First-principles data

Within the study of a defect in HSE06 (with r²SCAN's lattice and size correction), H_i in tetragonal HgInAlTe4 in I-4, no. 82 is found to have a HSE06 donor charge transition level below the conduction band minimum of 0.50 eV, a HSE06 defect acceptor level above the VBM of 1.26 eV, a distance of the deepest charge transition level from the closer band edge, calculated with HSE06 of 0.50 eV and a H⁺ interstitial formation energy at the valence band edge with respect to gas-phase H2 (HSE06 hybrid functional) of 0.58 eV.
monoclinic Y16MnGa15O48 in Pm, no. 6 was studied in r²SCANh, where its ρ_calc equals 5.59 g/cm³ and its formation energy with respect to competing phases equals 40 meV per atom.
monoclinic LiLa2TaO6 in P2_1/c, no. 14 was studied in r2SCAN, where its EST (electron) equals 0.66 eV, its self-trapped electron level depth equals 1.70 eV and its Ta-site electron polaron level below the conduction band edge equals 1.70 eV.
cubic SrAcAlTiO6 in F-43m, no. 216 was studied in HSE06, where its optical dielectric constant equals 4.35, its minimum optical phonon frequency at q = 0 equals 87 1/cm and its wavenumber of the highest vibrational mode at the Brillouin zone center with TO–LO splitting equals 802 1/cm.
LuRhO3 perovskite (121) was studied in r2SCAN, where its surface energy equals 1.82 J/m².
Within r2SCAN, orthorhombic CuNbS3 in Pnma, no. 62 is found to have a ρ_calc of 3.94 g/cm³, a formation energy with respect to competing phases of 37 meV per atom and an energy of cohesion of 4.70 eV/atom.
tetragonal HfZr3O8 in P-4m2, no. 115 was studied in r2SCAN, where its K0 equals 187 GPa.
monoclinic PtInTe4 in P2/m, no. 10 was studied in r²SCAN+rVV10, where its heat of formation equals -0.35 eV/atom.
Within r2SCAN, orthorhombic KHf4Nb2N9 (001) in Cmcm, no. 63 is found to have an ionization energy of 3.39 eV.
Experiment gives ZnSiO3 (amorphous) a density of 3.86 g/cm³ (glass). Within r2SCAN, clinopyroxene ZnSiO3 is found to have a ρ_calc of 4.24 g/cm³ and an energy of cohesion of 5.40 eV/atom.
Within r²SCAN+D4, Lu2HfS5 in C2/m is found to have a K0 of 37 GPa.
orthorhombic CsTh6Al7Ge2Si9 in Amm2, no. 38 was studied in r2SCAN, where its net magnetic moment μ equals 0.00 μB per atom.
Within r²SCAN+U, Ba2Fe2O5 in P63/mmc is found to have a heat of formation of -2.33 eV/atom.
Within HSE06, CaSc7V7O28(SO4) in Cm is found to have a ρ_calc of 3.69 g/cm³ and a formation energy with respect to competing phases of 17 meV per atom.
monoclinic CuMg30BSe32 in Cm, no. 8 was studied in HSEsol, where its ρ_calc equals 3.42 g/cm³ and its formation energy with respect to competing phases equals 53 meV per atom.
Within r²SCAN+rVV10, orthorhombic CsCuS in Pnma, no. 62 is found to have a shear modulus of elasticity of 13 GPa and an elastic modulus of 35 GPa.
tetragonal zircon BiVO4 in I4_1/amd, no. 141 was studied in the study of doping limits (r²SCAN, against HSE06's band edges), where its depth of the n-type pinning level below the bottom of the conduction band equals 0.29 eV.
Within r2SCAN, cubic Pd2MnIn (111) in Fm-3m, no. 225 is found to have a surface energy of 1.40 J/m².
Within HSE06, monoclinic CsGaSe2 in C2/c, no. 15 is found to have a volume per atom of 36.0 Å³ per atom.
tetragonal Na2La2Mn2AlO10 in I4/mmm, no. 139 was studied in r2SCAN, where its volume per atom equals 11.2 Å³ per atom.
rhombohedral GdCd7Zn8AsTe7Se8 (01-15) in R3m, no. 160 was studied in r²SCAN+rVV10 (remark: may be polar), where its surface energy equals 0.61 J/m².
tetragonal Cd29In2Se24S8 in P-42m, no. 111 was studied in r²SCAN+rVV10, where its net magnetic moment μ equals 0.00 μB per atom.
Within r2SCAN, CsRbY2Ti3O10 in P-1 is found to have a heat of formation of -3.27 eV/atom.
Within HSEsol, Li8Sn11OsBr32 in C2/m is found to have a ρ_calc of 4.28 g/cm³.
rhombohedral KNdS2 (0001) in R-3m, no. 166 was studied in r²SCAN+rVV10, where its surface energy equals 0.64 J/m².
rhombohedral GaAlF6 in R-3, no. 148 was studied in r2SCAN, where its volume per atom equals 11.1 Å³ per atom.
The (310) surface of Li3CuO3 in P42/mnm was studied in r²SCAN+rVV10 (remark: perhaps lowered by a distortion), where its surface energy equals 1.39 J/m².
orthorhombic YAlC in Cmcm, no. 63 was studied in r2SCAN, where its K0 equals 107 GPa.
tetragonal CsLaIr4Ge2Si2 (001) in P4mm, no. 99 (another cut) was studied in r2SCAN, where its surface energy equals 0.49 J/m².
Within HSE06, as a correction to r²SCAN+rVV10, orthorhombic Ga(NH2)F2 (001) in Pnma, no. 62 (against: InP) is found to have a HSE06 ionization potential of 9.37 eV and a depth of the HSE06 conduction band minimum below the vacuum level of 2.78 eV.
triclinic SrLa3Cr2Ru2O12 in P1, no. 1 was studied in r2SCAN, where its shear modulus of elasticity equals 68 GPa and its elastic modulus equals 182 GPa.
Within r²SCAN+rVV10, tetragonal In2BiP (102) in I-42d, no. 122 is found to have a surface energy of 0.58 J/m².